With GGA-PBE, we obtain for AlB₂ (P6/mmm) a formation energy per atom of -0.04 eV/atom. In the lab, it shows a formation enthalpy of -67 kJ/mol (hexagonal). Calculations on Ga₃P₂As (Imm2) with GGA-PBEsol (remark: doubtful) yield an electron effective mass m* of 0.08 m0.